First-principles data

* rhombohedral In2B2Al3As7 (R3m), biaxial ε∥ = -3%, (0001) plane: r²SCAN strain energy 19.96 meV/atom, ⟨σ∥⟩ (tension positive) -5.060 GPa
* tetragonal CoIr2Zn (P4mm): r²SCAN (remark: doubtful) isotropic shear modulus μ (Hill approximation) 111.7 GPa, Young's modulus (Voigt–Reuss–Hill average) 286.2 GPa, c11 418.8 GPa, c12 110.0 GPa, c13 182.6 GPa, c33 229.0 GPa
* rhombohedral lithium aluminum disulfide (R-3m): HSE06 volume 19.3 Å3/atom
* cubic lead scandium tantalum oxide (Fm-3m): LDA calculated bandgap 2.48 eV
* trigonal Pb5SnSe6 (P-3m1), [0001] axis strained uniaxially by +1%: HSE06 a 4.330 Å, c-axis lattice parameter 21.51 Å, D_calc 7.744 g/cm3, mean distance to the closest neighbouring atom 3.070 Å, minimum distance from Sn to its nearest neighbors 3.029 Å, maximum first-shell Sn–neighbour separation r_max 3.029 Å
* trigonal RbCuScF6 (P312): MS-B86bl volume 18.5 Å3/atom
* tetragonal Au3Ag4 (I4/mmm): GGA-PBEsol heat of formation -0.01 eV/atom
* trigonal PdCu3Au3In5 (P3m1): r²SCAN volume 19.7 Å3/atom
* SrIr2B2 (Fddd): TPSS electronic density of states near the Fermi level (within about 0.2 eV) 0.171 states/eV per atom
* chalcopyrite CuBSe2 (I-42d): HSE06 calculated bandgap 2.41 eV
* monoclinic divanadium pentoxide (C2/c), constrained to the Ta2O5 lattice: GGA-PBEsol electron band mass 1.98 m_e
* M'-lutetium orthotantalate (P2/c), biaxial ε∥ = -1.5%, (010) plane: r²SCAN calculated lowest direct bandgap 4.916 eV
* Cr13CoIr2 (P4/mmm): r²SCAN (remark: doubtful) magnetic moment per atom 0.57 μ_B/atom
* orthorhombic ScGe3 (Cmcm): HSE06 (remark: doubtful: it includes the strain energy of another functional's geometry) heat of formation -0.40 eV/atom
* orthorhombic Ni2PdAgIn2 (Amm2): GGA-PBEsol electronic density of states near the Fermi level (within about 0.2 eV) 0.511 states/eV per atom
* tetragonal Ru4IrNiAl6 (P4mm): SevenNet-l3i5 (machine-learned potential) bulk elastic modulus 199 GPa
* tetragonal FeAu5Ag2 (I4/mmm): mBEEF magnetic moment per atom 0.42 μ_B/atom
* monoclinic CrPTe3 (C2/m), biaxial ε∥ = +2%, (001) plane: LDA calculated bandgap 0.00 eV
* tetragonal Fe5RhPt2 (I4/mmm), biaxial ε∥ = +1%, (001) plane: GGA-PBEsol ⟨σ∥⟩ (tension positive) 1.931 GPa
* monoclinic La6BiSbS6 (Cm): r²SCAN D_calc 4.745 g/cm3, mean distance to the closest neighbouring atom 2.921 Å, a 15.32 Å, b 4.478 Å, c-axis lattice parameter 15.04 Å, interaxial angle β in the conventional cell 113.1 degrees
* cubic LiHfRhGe (F-43m): HSE06 c44 111.6 GPa, Poisson's ratio (Hill) 0.287, polycrystalline longitudinal elastic wave velocity vl 5.047 km/s, transverse sound velocity vt of the polycrystalline aggregate 2.758 km/s, elastic Debye temperature θD 374.3 K
* tetragonal WPd9Au2 (I4/mmm): MACE-MPA-0 (machine-learned potential) isotropic shear modulus μ (Hill approximation) 60.96 GPa, Young's modulus (Voigt–Reuss–Hill average) 163.1 GPa, c11 256.4 GPa, c12 94.08 GPa, c13 147.8 GPa, c33 217.2 GPa
* trigonal CaLaPd2As2 (P-3m1), constrained to the BaLaPd2As2 lattice: MS-PBEl calculated bandgap 0.00 eV
* perovskite bismuth indate (Pna2_1), biaxial ε∥ = +1.5%, (100) plane: mBJ calculated lowest direct bandgap 4.123 eV